First-principles data

| formula | symmetry | system | theory | remark | result |
|---|---|---|---|---|---|
| TbNiGe | No. 62 | - | DFT (r2SCAN) | - | B_0 111 GPa |
| Ta3Al(010) | No. 63 | - | DFT-LDA | - | work function 5.01 eV |
| Hf3Cu3N | No. 227 | - | DFT (r2SCAN) | - | B_0 172 GPa |
| TiV3C2As2(10-11) | No. 156 | - | DFT (PBEsol) | - | surface energy σ 2.09 J/m2 |
| Cs2PdBi2 | Cmcm | - | hybrid DFT (HSE06) | - | calculated direct band gap 1.30 eV; calculated band-gap energy (incl. SOC) 0.85 eV |
| Zn2InSb5(110) | No. 8 | - | RPBE | perhaps lowered by a distortion | surface energy σ 0.18 J/m2 |
| Zr2NiGa3 | No. 8 | interstitial H (H_i) | DFT (r2SCAN) | - | E_b of one added H atom 0.46 eV; volume occupied by a single inserted H atom 1.1 Å³; change in total magnetization of the cell upon insertion of one H atom 0.00 Bohr magnetons |
| HoGeSi(111) | No. 63 | - | DFT (r2SCAN) | - | surface energy σ 0.84 J/m2 |